DFT results

Crystal	Symmetry	System	Theory	Remark	Result
orthorhombic In4GaAlSb6	#25	P replacing Sb (P_Sb) (site 1 of 6), 1/12 substitution	HISS	doubtful	density of states within about 0.4 eV of the Fermi level 0.243 states/eV per atom
Ta5VCN5	P3m1	neutral C vacancy, 48-atom cell	r²SCAN	-	density of states within about 0.4 eV of the Fermi level 0.227 states/eV per atom
A15 niobium-germanium	#223	Sb replacing Nb (Sb_Nb), 1/24 substitution	LDA	-	density of states within about 0.4 eV of the Fermi level 0.866 states/eV per atom
tetragonal Zr2CuS4	#141	-	HSE	-	density of states within about 0.4 eV of the Fermi level 0.321 states/eV per atom
tetragonal SnSTe	#109	-	SCAN+rVV10	-	density of states within about 0.4 eV of the Fermi level 0.339 states/eV per atom
purple plague (AuAl2)	Fm-3m	Ni substituting for Al, 1 in 16	WC	-	density of states within about 0.4 eV of the Fermi level 0.378 states/eV per atom
Zr3TiWSi3	P-6c2	-	r²SCAN	-	density of states within about 0.4 eV of the Fermi level 0.559 states/eV per atom
hexagonal Mg3Y3PtSi2	#189	-	sX-LDA	-	density of states within about 0.4 eV of the Fermi level 0.361 states/eV per atom
orthorhombic Ta2TiCr3P3	#38	-	optB88-vdW	-	density of states within about 0.4 eV of the Fermi level 0.594 states/eV per atom; energy of mixing from TaCrP and TiCrP in the P-62m structure -22.52 meV/atom
tetragonal Zr2Pd9Ge	#123	-	r²SCAN	-	density of states within about 0.4 eV of the Fermi level 0.211 states/eV per atom
orthorhombic ordered FeGa0.25Al0.75	#47	-	r²SCAN	doubtful	density of states within about 0.4 eV of the Fermi level 0.771 states/eV per atom; spin polarisation near the Fermi level -29.82 %; largest spin moment on one atom 1.690 μB
trigonal Hf5S2Se6Te2	#156	neutral Se-site vacancy (V_Se) (site 1 of 6), supercell of 45 atoms	r²SCAN+D3(BJ)-ATM	-	density of states within about 0.4 eV of the Fermi level 0.283 states/eV per atom
hexagonal Zr5AlSb3	#193	neutral Al-site vacancy (V_Al), supercell of 36 atoms	r²SCAN	-	density of states within about 0.4 eV of the Fermi level 0.519 states/eV per atom
tetragonal ScPt2Zn	#119	-	SOGGA	-	density of states within about 0.4 eV of the Fermi level 0.336 states/eV per atom
tetragonal Mg3Sc4Hf	#123	neutral Sc-site vacancy (V_Sc) (next to 8 Mg and 4 Sc), supercell of 32 atoms	HSE	-	density of states within about 0.4 eV of the Fermi level 0.716 states/eV per atom
cubic VMnFeAl	#216	Sn replacing Al (Sn_Al), 1/8 substitution	SCAN+rVV10	doubtful	density of states within about 0.4 eV of the Fermi level 0.563 states/eV per atom; net spin moment of the cell 7 μB
trigonal ZrTi5C6	#164	neutral Ti-site vacancy (V_Ti) (site 2 of 3), supercell of 48 atoms	r²SCAN+rVV10	doubtful: the cell's symmetry or starting geometry may have kept it from a lower structure	density of states within about 0.4 eV of the Fermi level 0.226 states/eV per atom
tetragonal IrRh4Al5	#123	neutral H interstitial (H_i), supercell of 40 atoms	BEEF-vdW	-	density of states within about 0.4 eV of the Fermi level 0.356 states/eV per atom
Ir3Rh	P4/mmm	Ni substituting for Ir (next to 12 Ir), 1 in 24	HSE	-	density of states within about 0.4 eV of the Fermi level 0.768 states/eV per atom
trigonal LaSc3Al8	#156	neutral Sc-site vacancy (V_Sc) (next to 12 Al, 1 La and 3 Sc), supercell of 36 atoms	LDA	-	density of states within about 0.4 eV of the Fermi level 0.590 states/eV per atom
Ga3S4	I41/amd	Cd substituting for Ga (4-fold site), 1 in 12	GGA-PBEsol	-	density of states within about 0.4 eV of the Fermi level 0.227 states/eV per atom
tetragonal ordered MoGe0.5Si1.5	#99	-	HSE	-	density of states within about 0.4 eV of the Fermi level 0.063 states/eV per atom
rhombohedral Ti3Ni4	#148	Na replacing Ni (Na_Ni) (14-fold site), 1/16 substitution	TM	-	density of states within about 0.4 eV of the Fermi level 0.954 states/eV per atom
orthorhombic Ca2IrPtSn4	#38	-	WC	-	density of states within about 0.4 eV of the Fermi level 0.366 states/eV per atom